- NbTe3 (#11), (10-1) surface plane: rev-vdW-DF2 work function Φ 4.69 eV
- Rh2CdGa (#123), (102) surface plane: r2SCAN work function Φ 4.62 eV
- Y3N2 (#166), (0001) surface plane: r²SCAN+D4 work function Φ 3.54 eV
- CoSn2 (cobalt distannide) (#140), (110) surface plane: r2SCAN work function Φ 4.62 eV
- TbTa2Os2 (#139), (103) surface plane: r2SCAN work function Φ 3.60 eV
- Sc2Au2Tl (P4/mbm), (211) surface: r²SCAN+rVV10 work function Φ 3.87 eV
- Ca2AuN (#63), (010) surface plane: r2SCAN work function Φ 3.99 eV
- AgTe2 (#12), (111) surface plane: r²SCAN+rVV10 work function Φ 4.69 eV
- Pd3Sn2Sb (Cmcm), (310) surface: RPBE work function Φ 4.20 eV
- RuBe3 (#139), (114) surface plane: r2SCAN work function Φ 4.44 eV
- Hf2CuN (Cmcm), (001) surface: r2SCAN work function Φ 3.72 eV
- Ti2Rh3Cu (P-3m1), (10-12) surface: r2SCAN work function Φ 4.11 eV
- CaMg3Cu (Cmmm), (041) surface: r2SCAN work function Φ 3.47 eV
- ScWB3 (#63), (101) surface plane: r2SCAN work function Φ 4.05 eV
- Sc2N (Fd-3m), (100) surface: r2SCAN work function Φ 2.87 eV
- Mn2GaC MAX phase (P63/mmc), (10-10) surface: r²SCAN+rVV10 work function Φ 4.42 eV